Calculated properties

According to binary-encounter-Bethe (BEB) theory on Hartree-Fock orbitals with an ωB97M-V threshold, gaseous CFI2 (name: fluorodiiodomethyl radical) (remark: not checked against measurements) has a total electron-impact ionization cross section at the peak of 12.3 Å² and an electron energy at which the ionization cross section peaks of 63 eV.
According to binary-encounter-Bethe (BEB) theory on Hartree-Fock orbitals with an ωB97M-V threshold, gaseous AlCl(NH3) (name: amminechloroaluminium) (remark: not checked against measurements) has a total electron-impact ionization cross section at the peak of 10.1 Å² and an electron energy at which the ionization cross section peaks of 60 eV.
According to binary-encounter-Bethe (BEB) theory on Hartree-Fock orbitals with an ωB97M-V threshold, gaseous Rh(OMe)3 (name: trimethoxorhodium) (remark: not checked against measurements; Hartree-Fock's electronic state may differ from DFT's) has a total electron-impact ionization cross section at the peak of 17.2 Å² and an electron energy at which the ionization cross section peaks of 88 eV.
At the binary-encounter-Bethe (BEB) theory on Hartree-Fock orbitals with an ωB97M-V threshold level, gaseous AlCl3(SMe2) (name: trichloro(dimethyl sulfide)aluminium) (remark: not checked against measurements) shows a total electron-impact ionization cross section at the peak of 20.3 Å² and an electron energy at which the ionization cross section peaks of 70 eV.